Calculated properties

optB88-vdW//rev-vdW-DF2 run on reaction SiHCl* → SiCl* + H* on Si-terminated ZrSi2(021) (axes c < a < b) (remark: not checked against measurements) finished: reaction energy E_rxn, non-interacting separate adsorbates = -0.53 eV
transition-state theory on rev-vdW-DF2//r²SCAN+rVV10 run on H-terminated Si(001)-(2×1) apart from the reaction site, with one subsurface As atom directly below the reaction site, reaction SiHCl3(g) → SiHCl2* + Cl* (dissociative adsorption) at the two atoms of one dimer (bare Si and bare Si), in-plane supercell area 2.36 nm² (remark: r2SCAN+rVV10 missed its lab check on barriers) finished: log10(k/s⁻¹) from the adsorbed state at 800 °C = 10.1, log10(k/s⁻¹) from the adsorbed state at 1000 °C = 10.3
r²SCAN+rVV10 run on bare Ru(0001), HfCl4 adsorbed on a full inhibitor layer of aniline (bound by aniline → C6H6N* + ½ H2; 1.9 per nm²), less one molecule per cell,, 1.57 nm² cell finished: closest Cl···Ru contact, Cl of the molecule to Ru of the surface = 2.49 Å, shortest hafnium–nitrogen distance, from the molecule to an inhibitor = 2.18 Å, closest Hf···Ru contact, Hf of the molecule to Ru of the surface = 2.62 Å, vertical distance of the precursor's Hf above the undisturbed layer's highest heavy atom = 0.2 Å, Bader charge of the adsorbate = -0.28 e
r²SCAN+rVV10 run on a-Na2Si2O5, reaction Na-O + H2O → Na-OH + H-O of one molecule with one Na-O bond, at one 2.2 Å bond picked for a low transition state and for a low product, with the attacked Na bonded to 3 O, and the leaving O to 1 Si and 2 Na at angles of 87° and 145° to the bond (remark: this method missed its lab check on reaction energies; a learned potential made the glass; other bonds change too; the search is unsure in glasses with a metal; the product is barely a minimum) finished: energy change on reaction, starting from the free gas and the gas-free glass (negative when favoured) = -1.05 eV